HSE06 hybrid DFT gives triclinic BeCdGeOS3 [P1, no. 1] an energy of mixing ΔE_mix (reference states: BeCdGeO4 and BeCdGeS4, both in space group I-4) of 37.50 meV atom⁻¹. SCAN0 predicts that monoclinic BeCdGeO2S2 [C2, no. 5] has an energy of mixing ΔE_mix (reference states: BeCdGeO4 and BeCdGeS4, both in space group I-4) of 42.71 meV atom⁻¹.